PBE gives cubic Fe<sub>3</sub>SnC [Pm-3m] a ρ<sub>calc</sub> of 8.76 g/cc, a signed distance to the hull of all other phases (positive above) of 51 meV atom⁻¹, a cohesive energy of 5.10 eV per atom and a DOS at E<sub>F</sub> of 0.70 per eV per atom.

r2SCAN predicts that tetragonal PaAsTe [P4/nmm] has a ρ<sub>calc</sub> of 9.23 g/cc, a signed distance to the hull of all other phases (positive above) of 35 meV atom⁻¹, a cohesive energy of 4.86 eV per atom and a DOS at E<sub>F</sub> of 0.73 per eV per atom.

r2SCAN+U+rVV10 predicts that beta-manganese dioxide has a ρ<sub>calc</sub> of 5.25 g/cc and a signed distance to the hull of all other phases (positive above) of -76 meV atom⁻¹. Experimentally, it has a density of 5.233 g/cm³ (pyrolusite).

r2SCAN predicts that rhombohedral B<sub>3</sub>As [R3] has a ρ<sub>calc</sub> of 4.09 g/cc, a signed distance to the hull of all other phases (positive above) of 164 meV atom⁻¹ and a cohesive energy of 5.38 eV per atom.

r2SCAN predicts that monoclinic Na<sub>3</sub>ZnO(PO<sub>4</sub>) [P2<sub>1</sub>/c] has a ρ<sub>calc</sub> of 3.13 g/cc, a signed distance to the hull of all other phases (positive above) of 46 meV atom⁻¹ and a cohesive energy of 4.41 eV per atom.

r2SCAN gives Tl2Fe3Mo2O11 [C2] a ρ<sub>calc</sub> of 4.84 g/cc, a cohesive energy of 5.06 eV per atom and a DOS at E<sub>F</sub> of 0.113 per eV per atom.

r2SCAN predicts that double perovskite Sr<sub>2</sub>MgReO<sub>6</sub> has a ρ<sub>calc</sub> of 6.53 g/cc, a signed distance to the hull of all other phases (positive above) of -38 meV atom⁻¹, a cohesive energy of 5.71 eV per atom and a DOS at E<sub>F</sub> of 0.36 per eV per atom.

r2SCAN+rVV10 gives monoclinic Li<sub>3</sub>B<sub>2</sub>Cl<sub>9</sub> [P2<sub>1</sub>] a ρ<sub>calc</sub> of 2.01 g/cc, a signed distance to the hull of all other phases (positive above) of 25 meV atom⁻¹ and a cohesive energy of 3.65 eV per atom.